* GaN (000-1) face covered with adsorbed hydrogen, neutral Sc atom on Ga's site, 75% H coverage of the top-layer atoms, lateral cell area 1.05 nm²: HSE06-D3(BJ)//r²SCAN+rVV10 (remark: r2SCAN+rVV10 missed its lab check) subsurface segregation energy from layer 6 to layer 2, negative if favored 0.07 eV, E_seg, 6th → 4th layer (negative if favorable) -0.10 eV